| crystal | space group | method | r2SCAN superconducting transition temperature from isotropic Eliashberg theory [K] | experiment |
|---|---|---|---|---|
| monoclinic Y2IrGa | P21/m | isotropic Eliashberg theory in r2SCAN | 2.5 | - |
| cubic AuAs2 | Pa-3 | isotropic Eliashberg theory in r2SCAN | 0.2 | - |
| orthorhombic Ti4CuO2 | Cmcm | isotropic Eliashberg theory in r2SCAN | 3.5 | - |
| β-elemental tantalum | P42/mnm | isotropic Eliashberg theory in r2SCAN | 2.6 | Ta (bcc, Im-3m): superconducting temperature 4.483 K |
| monoclinic NiPd2Sn4 | C2/m | isotropic Eliashberg theory in r2SCAN | 0.0 | - |
| TiAlGe | I41/amd | isotropic Eliashberg theory in r2SCAN | 0.0 | - |
| cubic YPd3S4 | Pm-3n | isotropic Eliashberg theory in r2SCAN | 2.3 | - |
| trigonal Tm3N2S | P-3m1 | isotropic Eliashberg theory in r2SCAN | 0.0 | - |
| cubic MgTi3N4 | Pm-3m | isotropic Eliashberg theory in r2SCAN | 3.0 | - |
| orthorhombic Ti2ZnB2 | Cmmm | isotropic Eliashberg theory in r2SCAN | 0.0 | - |
| rhombohedral Hf4N3 | R-3m | isotropic Eliashberg theory in r2SCAN | 2.8 | - |
| cubic CaHfPt2 | Fm-3m | isotropic Eliashberg theory in r2SCAN | 1.3 | - |
| BaPdGe2 | Pmmn | isotropic Eliashberg theory in r2SCAN | 0.1 | - |
| tetragonal LaCoSi3 | I4mm | isotropic Eliashberg theory in r2SCAN | 0.4 | - |
| orthorhombic Ba3Ag2Au3 | Cmcm | isotropic Eliashberg theory in r2SCAN | 0.0 | - |
| monoclinic Zr6C5 | C2/m | isotropic Eliashberg theory in r2SCAN | 0.0 | - |
| monoclinic Cu5Zn2Ge | Pm | isotropic Eliashberg theory in r2SCAN | 0.0 | - |
| tetragonal TaV2C | P4/nmm | isotropic Eliashberg theory in r2SCAN | 7.5 | - |
| orthorhombic Ba3Sn5 | Cmcm | isotropic Eliashberg theory in r2SCAN | 0.7 | - |
| tetragonal Ti4WC5 | I4/m | isotropic Eliashberg theory in r2SCAN | 2.9 | - |
| tetragonal Cu8Ga | I4/mmm | isotropic Eliashberg theory in r2SCAN | 0.0 | - |
| Cu6Zn2Ge | P-1 | isotropic Eliashberg theory in r2SCAN | 0.0 | - |